PBEsol gives Mo substituting for Al at the Σ5 (310)[001] symmetric tilt grain boundary in RuAl with the CsCl structure (one solute per 0.84 nm² of boundary area) (remark: not checked against measurements) an E_seg,min (from a substitutional site in bulk RuAl, negative if bound) of 0.36 eV.